amorphous SiO2 with 4.1 Si-CH3 per nm², etch step (*O)3Si(CH3) + H2O(g) → (*O)2Si(CH3)(OH) + *OH (H2O breaking the Si-O back bond), at the Si that starts bonded to O at 1.62, O at 1.64, O at 1.67 and C at 1.85 Å, whose 1.62 Å bond breaks, 1.45 nm² cell | r2SCAN+rVV10 (remark: may include the release of crowding strain; one patch of a glass that a learned potential made; one site of one small amorphous model; charges from the smooth valence density) | combined Bader charge of the atoms originally in the gas phase, with the products still adsorbed: -0.12 e